Computed values

## ScPd2Ag (P4/mmm)
r2SCAN results
NN Sc–Pd separation: 2.79 Å
NN Pd–Ag separation: 2.82 Å

## RbLiInI3 (P21/m)
r2SCAN+rVV10 results
NN Li–I separation: 2.70 Å
NN In–I separation: 3.19 Å
NN Rb–I separation: 3.61 Å

## ScCoC2 (Amm2)
r2SCAN results
nearest-neighbour C–C distance: 1.37 Å
NN Co–C separation: 1.87 Å
NN Sc–C separation: 2.50 Å

## La2Ru2In3 (P-1)
r2SCAN results
NN La–Ru separation: 2.51 Å
NN Ru–In separation: 2.74 Å